Simulation summary

| formula | space group | case | theory | result |
|---|---|---|---|---|
| cubic SrTiO3 | - | ε_biax = +0.8% in the (001) plane | SevenNet-l3i5 (machine-learned potential) | energy relative to the unstrained cell 1.607 meV/atom; mean in-plane stress, positive in tension 2.590 GPa |
| MgSn7O8 | I4mm, tetragonal | sheared by +1.8% between the [100] and [001] axes | MACE-MPA-0+D3(BJ) (machine-learned potential) | energy relative to the unstrained cell 0.335 meV/atom; shear stress 0.332 GPa |
| Fe2Co2PtNi7 | Pmm2, orthorhombic | ε_biax = +1.5% in the (001) plane | EAM (force field) | energy relative to the unstrained cell 1.872 meV/atom; mean in-plane stress, positive in tension 1.629 GPa |
| β-Sn | - | ε_biax = -0.5% in the (110) plane | PET-OMat-S (machine-learned potential) | energy relative to the unstrained cell 0.266 meV/atom; mean in-plane stress, positive in tension -0.334 GPa |
| ZrSnS2Se2 | Pm, monoclinic | ε_biax = +3.6% in the (100) plane | PBE+D3(BJ) | energy relative to the unstrained cell 18.66 meV/atom; mean in-plane stress, positive in tension 3.467 GPa |
| cubic perovskite SrNbO3 | Pm-3m, cubic | ε_biax = -1% in the (001) plane | PET-MAD-S 1.6 (machine-learned potential) | energy relative to the unstrained cell 3.418 meV/atom; mean in-plane stress, positive in tension -4.244 GPa |
| HfTiNi2Sn2 | Pmn2_1, orthorhombic | (100) plane strained biaxially by +4.5%, remaining dimensions unchanged | PET-MAD-S 1.6 (machine-learned potential) | energy relative to the unstrained cell 57.85 meV/atom; mean in-plane stress, positive in tension 10.46 GPa |
| GeSiO4 | Cmmm, orthorhombic | +2% strain applied along the [100] axis | PET-OMat-S+D3(BJ) (machine-learned potential) | energy relative to the unstrained cell 4.809 meV/atom; uniaxial stress, positive in tension 8.541 GPa |